Within DFT (r2SCAN), rhombohedral Zr2WAl3 (R-3m) is found to have an average Zr Bader charge of 1.24 e, an average W Bader charge of -3.95 e and an average Al Bader charge of 0.49 e.
Within DFT (r2SCAN), monoclinic La8Zn2Al (C2/m) is found to have an average La Bader charge of 0.54 e, an average Zn Bader charge of -1.32 e and an average Al Bader charge of -1.69 e.